Crystal; Space group; Method; Result
rhombohedral SrAl2GeO6; R-3; r2SCAN; V/N 12 Å^3/atom
tetragonal Cs2NaZrTeI5; I4; r2SCAN+rVV10; net magnetization 0.0 μ_B/atom